With PBE, we obtain for AlCHfNb(101̄0) surface in P3̄m1, #164 (5.5 Å thick film) a vacuum work function of 4.24 eV. Calculations on a slab cut parallel to the (110) plane of AlIr (roughly 11 angstroms thick) with LDA yield a vacuum work function of 5.48 eV. With PBEsol, we obtain for the (10-10) surface of NbReSi in P-62m (11.8 Å film) a vacuum work function of 4.56 eV. With PBE, we obtain for the (100) surface of Fe3Co2Ni in Cmmm (5.7 Å film) a vacuum work function of 4.48 eV. Calculations on a magnesium-for-vanadium substitution (Mg(V)) in a sheet of Cl₃V (12.5% Mg-doped) with PBEsol yield a vacuum work function of 5.89 eV. With r2SCAN, we obtain for the (010) surface of PtPdGeSi in Pmc21 (18.3 Å film) a vacuum work function of 4.22 eV. With PBE, we obtain for the (110) surface of Li2AgPd in Fm-3m (6.3 Å film) a vacuum work function of 3.55 eV. With LDA, we obtain for CoReSi₂(001) surface in P2₁, #4 (9.3 Å thick film) a vacuum work function of 4.51 eV. With LDA, we obtain for a slab cut parallel to the (100) plane of Ag₃Mg (~8 Å thick, outermost Mg replaced by Zn) a vacuum work function of 4.67 eV. Calculations on Pd₃Ti₂(001) surface in Cmcm, #63 (4.6 Å thick film) with PBE (remark: doubtful: the cells may differ in a second way, such as a distortion that only some of them made, so their differences needn't come from the stated change) yield a vacuum work function of 4.07 eV. With r2SCAN+rVV10, we obtain for a 2D sheet of Se₆Sn₂Ti in C2/m, #12 (1 monolayer) a vacuum work function of 5.81 eV. Calculations on MnS₂(001) surface in Pa3̄, #205 (5.4 Å thick film) with r2SCAN (remark: doubtful) yield a vacuum work function of 4.39 eV. Calculations on MnP-type PtSi(100) surface (11.2 Å thick film) with PBEsol yield a vacuum work function of 5.04 eV. As measured, PtSi (Pnma) has a work function of 5.4 eV (approximate mid-value of reported values). With PBE+D3(BJ), we obtain for a sheet of AlVSe2Te2 in Pm (1 layer) (remark: doubtful) a vacuum work function of 5.18 eV. With PBEsol, we obtain for OsSb₂(100) surface in Pnnm, #58 (11.9 Å thick film) a vacuum work function of 4.58 eV. With PBEsol, we obtain for NiPdSi₂(100) surface in P2₁, #4 (13.5 Å thick film) a vacuum work function of 4.93 eV.